{"compound": "C4SiTa2Ti", "space_group": "P3m1, #156", "method": "PET-OMAD-S (machine-learned potential)", "formation energy per atom [eV atom⁻¹]": 0.0}
{"compound": "Hf3Se2", "space_group": "I4/mmm, #139", "system": "two-dimensional crystal, 1-layer", "method": "optB86b-vdW", "remark": "doubtful: it includes the strain energy of another functional's geometry", "formation energy per atom [eV atom⁻¹]": -0.9}
{"compound": "Se5TeY5", "space_group": "C2/m, #12", "method": "hybrid DFT (HSE06)", "remark": "doubtful: it includes the strain energy of another functional's geometry", "formation energy per atom [eV atom⁻¹]": -2.0}
{"compound": "PtRh2Ru", "space_group": "I4/mmm, #139", "method": "DFT (r2SCAN)", "formation energy per atom [eV atom⁻¹]": 0.0}